We ran HSE06 + one-dimensional multiphonon theory on Rh_{Ga} in IGZO (P2/m, no. 10) (no cation disorder, net spin moment per supercell 0 μB in charge state +2 and 1 μB in charge state +1) (remark: from an extrapolated curve; other routes probably dominate; depends on where the coupling is taken; such values missed their lab check badly, and real capture can be far faster) and found that its direct nonradiative multiphonon electron capture cross section at T = 300 K, initial charge state +2 is 3.2e-19 cm², its direct nonradiative multiphonon electron capture cross section at T = 150 K, initial charge state +2 is 7.6e-20 cm², its direct nonradiative multiphonon electron capture cross section at T = 450 K, initial charge state +2 is 1.1e-18 cm², its direct multiphonon rate coefficient for electron capture at T = 300 K into the defect with initial charge q = +2 is 7.6e-12 cm³/s and its E_a of the electron capture cross section around 300 K, defect initially in charge state +2 is 0.08 eV.

When the second transition state for Si–O bond cleavage in Si(OSiH3)2F-OSiH3 (SiO2 cluster model) by NH3 in aqueous solution (3 further explicit waters, etchant at 1 mol/L, associative path; at this point: Si-O forms) is calculated with ωB97M-V/SMD//B3LYP-D4, the Wiberg bond index (WBI) for the Si-O bond to the departing group is 0.63, the q_IAO(central Si) is 1.88 e, the intrinsic atomic orbital (IAO) charge of the departing oxygen is -1.00 e and the Wiberg bond order (WBO) of the forming silicon–oxygen bond is 0.08.

When the gas-phase reaction WH2Cp2 → WHCp2 + H is calculated with ωB97M-V//PBE0-D3(BJ) (remark: not checked against measurements), the molar enthalpy of reaction at 298 K is 304.9 kJ mol⁻¹.

We ran PBE0-D3(BJ)/SMD//B3LYP-D4 on the splitting of the Si–Si linkage in Si(SiH3)2(OH)-SiH3 (a molecular model of silicon) by the combined action of two HF in water (associative mechanism, 3 additional explicit waters, preformed etchant complex at 1 mol/L) (remark: this method missed its lab check) and found that its Gibbs free energy barrier at 25 °C (largest rise from the reactants or any preceding minimum) is 109.0 kJ mol⁻¹ and its log10 of the Eyring rate constant per bond (s⁻¹) at 25 °C and 1 M preassociated etchant is -6.3.

We ran ωB97M-V//ωB97X-D3(BJ) on the vapor-phase elimination of atomic F from RuF6 to give RuF5 (remark: not checked against measurements) and found that its dissociation energy at 0 K is 1.54 eV.

We ran r²SCAN+rVV10//rev-vdW-DF2 on the reaction Ni(iPr-dad)* → Ni(CH3CH(CH3)NCHCHNC(CH3)CH3)* + H* on Ni(111) (iPr-dad: 1,4-diisopropyl-1,4-diazabutadiene) (remark: the same calculation in rev-vdW-DF2 missed its lab check) and found that its intrinsic activation energy of the surface step, from the adsorbed reactant is 0.53 eV.

When an isolated pair of neutral Mg and Sn atoms (lowest electronic state found, classical scattering by the repulsive part of the potential, Sn striking Mg at rest, by laboratory energy) is calculated with scalar-relativistic r²SCAN (remark: not checked against measurements), the S_n(E = 588 eV) is 624 eV Å², the S_n(E = 1765 eV) is 1130 eV Å², the S_n(E = 5884 eV) is 1860 eV Å² and the S_n(E = 17653 eV) is 2640 eV Å².

We ran r²SCAN+rVV10 on zincblende Al0.83Sc0.17N with 2.08% In cation substitution (zero pressure, one Al39Sc8InN48 SQS) and found that its ECN of Al is 4.0, its average bond length l_av of Al is 1.902 Å, its ECN of Sc is 4.0, its average bond length l_av of Sc is 2.061 Å, its ECN of In is 4.0 and its average bond length l_av of In is 2.117 Å.

We ran r²SCAN + Boltzmann transport with a constant relaxation time on L12 TiPd3 (Pm-3m) (r2SCAN structure) (remark: this method missed its lab check on Hall coefficients for a constant mean free path; the mean Hall coefficient's sign depends on the scattering that is assumed) and found that its ordinary Hall effect (OHE) coefficient at 295 K (weak field, negative for electrons) is 15.9 ×10⁻¹⁰ m³/C.

When the gas-phase dissociative electron attachment e⁻ + OsO → Os⁻ + O is calculated with r²SCAN-D4//ωB97X-D3(BJ) (remark: not checked against measurements; a ground state's spin is unsure; lacks the spin-orbit correction), the thermochemical onset at 0 K is 4.47 eV.

We ran PBEsol ΔSCF on HSE06 geometries on an O atom (bonded to 3 Al at 1.79 to 1.87 Å; 2.1 Å from the defect's centre; 2.0 Å into the amorphous Al2O3 from the interface) at an O vacancy with added 2 H (charge +2; 1.2 Å into the amorphous Al2O3 from the interface) in a stack of bilayer of a-Al2O3 on top of a-InGaZn4O7 (remark: atoms' shifts narrowly missed their lab check; one small model of the interface; includes a wider rearrangement of the stack; includes this model's interface dipole) and found that its ΔE_B(O 1s) referenced to the average line position inside the a-InGaZn4O7 layer without the defect is 0.81 eV, its oxygen 1s chemical shift excluding final-state screening, referred to the average photoemission line inside the amorphous InGaZn4O7 film without the defect is -0.49 eV and its O 1s CLS, screening part (ref. mean line inside defect-free a-InGaZn4O7) is 1.30 eV.

We ran HSE06 on r²SCAN geometries on interstitial C at the C core of the basal 30° Shockley partial in silicon carbide (P63mc, no. 186) (4H polytype, Burgers vector 1/3⟨1-100⟩, line along ⟨11-20⟩, glide plane (0001), core structure: glide set, with its core atoms paired along the line, one defect per 12.3 Å of line) (remark: not checked against measurements) and found that its thermodynamically stable defect charge state at the core, midgap Fermi level is 0.00 e, its equilibrium charge state q in the bulk for E_F = E_VBM + E_g/2 is 0.00 e, its +2/+1 charge-state transition energy at the dislocation core, referenced to the bulk valence band edge is 0.51 eV, its +1/0 charge-state transition energy at the dislocation core, referenced to the bulk valence band edge is 1.28 eV, its bulk defect level (+2/+1) above E_v is 0.99 eV and its bulk defect level (+1/0) above E_v is 1.52 eV.

We ran transition-state theory on HSE06-D3(BJ)//r²SCAN+rVV10 on the reaction MoH(C5H5)2* + H2 → MoH2(C5H5)* + CpH on amorphous SiO2 with 4.1 OH per nm², carrying the product of O-H* + MoCp2H2 → O-MoH(C5H5)2* + H2 (A = 1.45 nm², P = 10 Pa) (remark: not checked against measurements; from a constrained structure, not a true saddle; one patch of a glass that a learned potential made; the precursor's own reaction is doubtful; the slab has a lower form; with estimated vibrations) and found that its log10 of the net rate per site in s⁻¹ at 150 °C, ignoring competing reactions is -18.7, its log10 of the net rate per site in s⁻¹ at 250 °C, ignoring competing reactions is -14.5, its log10 of the net rate per site in s⁻¹ at 350 °C, ignoring competing reactions is -11.6 and its log10 of the net rate per site in s⁻¹ at 450 °C, ignoring competing reactions is -9.6.

When slip by 1/3[1-100] on (0001) in scandium (P63/mmc, no. 194) is calculated with PBEsol on r²SCAN geometries (remark: not checked against measurements), the γ_us (normal relaxation only) is 238 mJ/m² and the generalized stacking fault energy (GSFE) at the end of the slip path, relaxed only normal to the fault plane is 168 mJ/m².

We ran r²SCAN+rVV10 on Mo_4 on single-layer MoTe2 (energetically preferred 3D or upright adsorption geometry) and found that its shortest Mo-Mo distance in the cluster is 2.20 Å, its distance to the nearest surface Te atom is 2.59 Å, its total Bader charge of the cluster is 0.81 e, its net Hirshfeld spin moment of the cluster is 0.0 μ_B and its cluster/support interaction energy with the isolated cluster kept at its adsorbed geometry (positive for attraction) is 4.57 eV.

We ran r²SCAN ΔSCF on r²SCAN+rVV10 geometries on a surface O atom (bonded to H and Si, and to Al of the adsorbate; donating an H bond to O; level with the adsorbate-free surface's top heavy atom) beside intact adsorbed AlMe2Cl on Si(100)(2×1) with 0.5 ML OH and 0.5 ML H paired on each dimer, with OH confined to one side of the row (areal coverage of 0.85 per square nanometer) (remark: its lab check passed, but had no case like this) and found that its O 1s binding energy (referenced to the vacuum level of the adsorbate-free surface, calibrated to one measured line) is 537.56 eV.

When the reaction SiH3Cl(g) → SiH2Cl* + H* (dissociative adsorption) at two bonded surface atoms (bare Ge and bare Ge) on otherwise H-covered Ge(110) (1.36 nm² cell) is calculated with RPBE//r²SCAN+rVV10 (remark: r2SCAN+rVV10 missed its lab check on barriers), the forward reaction barrier from the adsorbed state is 0.75 eV, the apparent activation energy (TS relative to the separated reactants) is 0.95 eV, the barrier for the reverse reaction is 1.69 eV and the max(E_j − E_i) over all states i and later states j of the reaction path is 0.95 eV.

When Y,Ti-codoped polar orthorhombic (Pca2_1) Hf0.5Zr0.5O2 with Y on 6.25% and Ti on 3.12% of the cation sites and compensating vacancies on 1.56% of the O sites (0 GPa, one Zr15Hf14Y2TiO63 quasirandom supercell, spatially uniform +P to −P switching, cross-plane oxygen motion through Pbcm) is calculated with DFT (LDA) (remark: not checked against measurements), the ferroelectric switching barrier is 140.1 meV per formula unit, the E_reversed − E_initial (dopants fixed in place) is 6.5 meV per formula unit and the P_sp (half the switching charge along c) is 67.4 μC/cm2.

We ran hybrid DFT (HSE06) on Fe_{i} in zinc-blende GeSi (ordered host lattice, charge-neutral defect, N↑ − N↓ = 2) (remark: from a small supercell, whose images affect the defect strongly) and found that its direction-independent on-site spring constant k of iron is 4.8 eV/Å².

We ran DD-r²SCAN on Fe_{Hf} in HZO (Pc, no. 7) (ordered alloy, lowest-energy configuration for each charge state) (remark: not checked against measurements) and found that its relaxation volume at charge -2, Fermi level at the top of the valence band is 3.7 Å3 and its relaxation volume at charge -2, Fermi level at the bottom of the conduction band is -0.7 Å3.

When an O atom (bonded to 1 In and 2 Ga; 2.97 Å from the defect) at interstitial H (charge +1; as a hydroxyl; nearest metals Ga at 2.4 Å, Ga at 2.5 Å, In at 2.7 Å, Ga at 2.8 Å and Ga at 3.0 Å) in amorphous In-Ga oxide (In:Ga = 1:5) is calculated with DFT (r2SCAN) (remark: not checked against measurements; a learned potential made the glass; without the cell's charged background, about 0.2 eV higher per unit of positive charge; with the core hole its sign may differ), the initial-state oxygen 1s core-electron binding energy minus its mean value in the film without defects is 0.09 eV and the initial-state O 1s core-level binding energy shift relative to the same atom in the defect-free structure is 0.00 eV.

When a free-standing 0.81 nm diameter [110] nanowire of zirconium nitride (Fm-3m, no. 225) (14 atoms per unit cell, composition Zr7N7) is calculated with DFT (r2SCAN) (remark: magnetic here, unlike the bulk, perhaps spuriously), the mean relative bond-length change Δd/d_0 on relaxing the ideal bulk-truncated structure is -2.9 % and the greatest width of the nanowire between atomic centres is 7.3 Å.

When Ge-doped polar orthorhombic ZrO2 (Pca2₁) with Ge on 3.12% of cation sites (zero pressure, one Zr31GeO64 SQS) is calculated with hybrid DFT (HSE06) (remark: not checked against measurements), the theoretical band gap E_g (counting any defect levels) is 5.54 eV.

We ran DFT (r2SCAN) on rs-AlN with 4.17 cation% Mg and 4.17 cation% Ti (zero pressure, one Al44Mg2Ti2N48 SQS) (remark: the same calculation in r2SCAN+rVV10 missed its lab check) and found that its energy relative to the wurtzite-type (B4) structure is 297.0 meV per formula unit.